Simulation summary

crystal & space group & method & cohesive energy [eV/atom] \\
\hline
K2SnSi3As6 & C2/c & r2SCAN & 3.36 \\